Simulation summary

Calculations on an In atom (bonded to 6 O at 2.08 to 2.30 Å) in amorphous In-Ga-Zn oxide (In:Ga:Zn = 4:1:1) (defect-free, quenched sample 7) with LAK on r2SCAN geometries (remark: such values missed their lab check, which had only other elements; a learned potential made the glass) yield a ¹¹⁵In C_Q of 134 MHz. With LAK on r2SCAN geometries, we obtain for an In atom (neighbours O at 2.11, 2.11, 2.14, 2.15 and 2.28 Å; nearest metal Zn at 3.05 Å; 2.43 Å from the defect) at an O vacancy (charge +2; the missing O was bonded to 2 In and 2 Zn; nearest metals In at 2.4 Å, In at 2.4 Å, Zn at 2.5 Å, Zn at 2.5 Å and Zn at 2.8 Å) in a-InZnO (In:Zn = 1:2) (remark: such values missed their lab check, which had only other elements; a learned potential made the glass; includes a lasting rearrangement of the glass) a ¹¹⁵In C_Q of 307 MHz and a ηQ of 0.10. With r2SCAN with semicore states, we obtain for an In atom (bonded to 5 O at 2.07 to 2.22 Å) in amorphous In-Ga oxide (In:Ga = 2:1) (defect-free, quenched sample 3) (remark: such values missed their lab check, which had only other elements; a learned potential made the glass) a ¹¹⁵In C_Q of -175 MHz. Calculations on an In atom (bonded to 6 O; 3.20 Å from the defect) at an O vacancy (charge +2; the missing O was bonded to 3 In; nearest metals In at 2.3 Å, In at 2.4 Å, In at 2.4 Å, In at 3.2 Å and In at 3.5 Å) in amorphous In-Zn oxide (In:Zn = 5:1) with HSE06 on r2SCAN geometries (remark: such values missed their lab check, which had only other elements; a learned potential made the glass) yield a ¹¹⁵In C_Q of -116 MHz.